DFT results

Within r2SCAN, B bound to the Al vacancy in Al3Ti (I4/mmm) (minimum-energy site among the crystallographically distinct Al positions) (remark: not checked against measurements) is found to have a log10 of the vacancies per host atom needed to trap half of the B (100 °C) of -25.2, a log10 of the vacancies per host atom needed to trap half of the B (400 °C) of -14.5 and a log10 of the vacancies per host atom needed to trap half of the B (800 °C) of -9.5. Within r2SCAN on r2SCAN+rVV10 geometries, a surface W atom (bonded to 10 W, and to O of the adsorbate; 0.1 Å above the adsorbate-free surface's top heavy atom) beside intact adsorbed MeOH on adsorbate-free W(110) (surface coverage 0.88 nm⁻²) is found to have a Bader charge of W (ground state) of 0.22 e and a Bader charge of W (with the core hole, counting its charge) of -0.35 e. Within r2SCAN+rVV10//rev-vdW-DF2, adsorbed CN on Ru(0001) with preadsorbed CH at 7.9 per nm² (simulation cell of 1.02 nm² in the surface plane) (remark: the same calculation in rev-vdW-DF2 missed its lab check on clean surfaces; the layer has a lower arrangement that the search missed) is found to have a formation energy (against CH4(g), NH3(g) and H2(g)) of 2.10 eV and a change in adsorption energy from the clean surface (positive if weaker) of 0.29 eV. Within RPBE//rev-vdW-DF2, the reaction Mo(N(CH3)2)4(g) + 4 HI(g) → Mo(s) + 2 CH3NCH2(g) + 4 CH3I(g) + 2 NH3(g) (remark: this method missed its lab check, putting depositions too far uphill) is found to have an electronic reaction energy of -1.36 eV, a reaction free energy with each gas at 1 bar (200 °C) of -3.65 eV, a reaction free energy with each gas at 1 bar (300 °C) of -4.15 eV and a reaction free energy with each gas at 1 bar (400 °C) of -4.64 eV.